Computed values

Crystal & Space group & Functional & Remark & Mixing energy relative to MgZn$_{2}$Al$_{3}$ and AgZn$_{2}$Al$_{3}$ in the Cmmm structure [meV atom⁻¹] \\
\hline
MgAgZn$_{4}$Al$_{6}$ & C2/m & revTPSS & doubtful: it includes the strain energy of another functional's geometry & -0.071 \\